DFT results

We ran HSE06 ΔSCF on r²SCAN+rVV10 geometries on a surface Hf atom (bonded to 7 O; 2.0 Å below the adsorbate-free surface's top heavy atom) beside reacted HCl (split into Cl (on Hf) and H (on O)) on hydroxylated ($\bar{1}$11) facet of m-HfO$_2$ bearing 2.3 terminal and 2.3 bridging OH groups plus 2.3 adsorbed H$_2$O per nm² (coverage = 0.76/nm2) (remark: its lab check passed, but had no case like this; other products may be lower; less sure for a transition metal in a compound) and found that its Hf 4f7/2 binding energy shift relative to the substrate peak is 0.28 eV.